Task: estimate the r2SCAN meta-GGA result for Pt2Si (space group I4/mmm) ([100] tensile deformation with full transverse and shear relaxation).
Answer: lowest phonon frequency (over a small supercell's wavevectors without the translations, negative if imaginary, at 9.4% tensile strain) 1.56 THz

Task: estimate the r2SCAN meta-GGA result for AlN (space group F-43m) ([110] tensile deformation with full transverse and shear relaxation).
Answer: lowest phonon frequency (over a small supercell's wavevectors without the translations, negative if imaginary, at 17.5% tensile strain) 6.30 THz